DFT results

1. adsorbate-free Mo(110), N atom (bonded to H and 2 C, and to Mo of the surface) of intact adsorbed HNEtMe, adsorbate coverage of 0.89 per nm²: r2SCAN ΔSCF on r2SCAN+rVV10 geometries (remark: its lab check passed, but had no case like this) BE(N 1s) relative to the Fermi edge with single-line experimental calibration 399.90 eV
2. vacuum-separated HfO₂ (100) slab containing 6 cation planes and constructed from the nonpolar orthorhombic structure (space group Pbcn), 4.9 × 5.7 × 5.2 Å cell setting, -3% equibiaxial strain, adsorbate-free: one-shot HSE06 on r2SCAN+rVV10 orbitals and geometries (remark: not checked against measurements; it may have no barrier to the lower form; only metastable) γ_surf (mean of both faces, relative to the equally strained crystal) 2.19 J m-2, energy above the unstrained bulk P21/c phase 752.0 meV per cation
3. zinc-blende ZnTe, tin incorporated on the zinc sublattice, M_tot = 1 μ_B at q = +1, M_tot = 0 μ_B at q = 0: r²SCAN (remark: this method missed its lab check) (+1/0) defect level above the top of the valence band 0.80 eV, (+1/0) defect level below the bottom of the conduction band 1.01 eV
4. aqueous cleavage of the Sn-O bond of Sn(CH3)2(OH)-OSn(OH)2CH3 (a cluster model of a tin-oxo resist) by HF with H3O⁺, 3 extra explicit H2O, [preassociated etchant] = 1 M, via initial coordination of the entering group to the metal: PBE0-D3(BJ)/SMD//B3LYP-D4 (remark: this method missed its lab check; the change with temperature is unreliable; a lower path may exist; the metal has fewer neighbors than in many solids, so may react far more easily than its film; the metal may hold too few waters; ωB97M-V's barriers on metals are below measured ones; forms with a further bridge, which can be much lower, were left out) common logarithm of the transition-state theory (TST) rate per bond per second with 1 molar pre-associated etchant at 80 °C 6.7
5. ordered In₀.₇₅Al₀.₂₅As [P-43m], interstitial argon atom, ordered alloy, under the most favorable growth conditions for the defect, Δμ_Ar = 0 eV relative to the elemental phase: r2SCAN+rVV10 with HSE06 band edges (remark: a lower state may be missing; not checked against measurements) E_f(q = +2, EF = E_VBM) 2.90 eV, E_f(q = +1, EF = E_VBM) 3.50 eV, E_f(q = 0, EF = E_VBM) 3.28 eV, defect formation energy with EF halfway between the VBM and CBM 3.28 eV
6. monoclinic zirconium oxide, germanium–carbon defect pair (Ge_Zr–C_O), charge +1, spin 1/2, on the O site with 4 Zr at a mean 2.21 Å, about C1 symmetry, nucleus: O with 3 Zr at 2.01 to 2.16 Å, 3.11 Å from the atom with the most spin: PBEsol on HSE06 geometries (remark: this charge is never the stable one) isotropic ¹⁷O HFCC -2.82 MHz, anisotropic ¹⁷O hyperfine coupling constant b (A∥ = a + 2b) -2.45 MHz, Voronoi spin population of the atom 0.019 electrons
7. reaction of SiF₄ with CH₃C(O)OH to form SiF₃OC(CH₃)(O) and HF in the gas phase: PBE0-D3(BJ)//ωB97X-D3(BJ) (remark: the same calculation in ωB97M-V missed its lab check on activation energies; the saddle lies below the separated products; part of the path wasn't followed, so the barrier may be higher) ΔH‡(298 K) relative to separated reactants on the singlet surface 31.3 kJ/mol
8. bare Ru(0001), C atom (bonded to 3 H and C, and to Ru of the surface) of intact adsorbed Hf(MeCp)2Me(OMe), coverage 0.63 per nm²: PBEsol ΔSCF on r2SCAN+rVV10 geometries (remark: not checked against measurements; partly dissociated, with a bond stretched by over 18%; at best metastable, as a reacted form is lower) core-level C 1s binding-energy shift (relative to C bonded to 3 H and C in gaseous Hf(MeCp)2Me(OMe), 1.50 Å from its heavy neighbour, after adding the adsorbate-free surface's work function) -1.03 eV
9. interstitially incorporated Zn in amorphous La₂O₃, charge state +2, averaged over the lowest-energy site in each cell: r²SCAN (remark: this method missed its lab check; a learned potential made the glass) nearest-neighbor distance of Zn 1.93 angstrom
10. amorphous In-Ga-Zn-O (In:Ga:Zn = 1:1:4), O atom (bonded to 1 In, 1 Ga and 1 Zn at 1.86 to 2.03 Å), quenched sample no. 5, free of defects: r²SCAN (remark: such values missed their lab check; a learned potential made the glass) oxygen-17 quadrupolar coupling C_Q 4.56 MHz, electric field gradient asymmetry parameter 0.46
11. (101) face of alpha-cristobalite SiO₂ carrying 4.9 hydroxyls per square nanometre as single silanols, surface O atom (bonded to Si, and to Ga of the adsorbate; 0.4 Å below the adsorbate-free surface's top heavy atom) beside the adsorbed product of the step O-GaCl2* + Sb(SiMe3)3 → O-GaCl(Sb(SiMe3)2)* + SiMe3Cl (earlier: GaCl3 monomer binds at O-H and loses Cl as HCl), adsorbate coverage of 0.61 per nm²: r2SCAN ΔSCF on r2SCAN+rVV10 geometries (remark: its lab check passed, but had no case like this; the product may have lower forms) O 1s CLS in the initial-state approximation, relative to the substrate peak -0.76 eV
12. the gas-phase protolysis MoCl4 + CH3CH2OH → Mo(CH3CH2O)Cl3 + HCl: PBE0-D3(BJ)//ωB97X-D3(BJ) (remark: the same calculation in ωB97M-V missed its lab check on activation energies; the saddle lies below the separated products) 298 K activation enthalpy for the triplet channel measured from the separated-reactant asymptote -11.3 kJ/mol